According to MACE-MPA-0 (machine-learned potential), ZnMgO2(010) surface (space group Pmmn, #59) (4.2 Å film) has a surface energy σ of 0.70 J/m².